KSb(PO4)2 (R-3), holes by r2SCAN+SOC => Seebeck coefficient at 900 K (doping 1e+18 per cm³) 840 μV/K, Seebeck coefficient at 900 K (doping 1e+19 per cm³) 642 μV/K, Seebeck coefficient at 900 K (doping 1e+20 per cm³) 444 μV/K, Seebeck coefficient at 900 K (doping 1e+21 per cm³) 245 μV/K
PrRh2Ge2 (I4/mmm, no. 139) by r²SCAN (remark: without LO-TO splitting) => highest zone-center phonon frequency 251 cm-1
Ba4SnF10 (I4/m, no. 87), positive charge carriers (holes) by HSE06+SOC (remark: The holes are so heavy that they may hop rather than move in bands, which the calculation assumes) => Seebeck coefficient at 300 K (doping 1e+18 per cm³) 750 μV/K, Seebeck coefficient at 300 K (doping 1e+19 per cm³) 552 μV/K, Seebeck coefficient at 300 K (doping 1e+20 per cm³) 352 μV/K, Seebeck coefficient at 300 K (doping 1e+21 per cm³) 144 μV/K
AlPSe3S (P1, no. 1), 600 K by r2SCAN+rVV10 => median free path (heat carriers) 20 nm, median speed (heat carriers) 2.1 km/s, median lifetime (heat carriers) 8.6 ps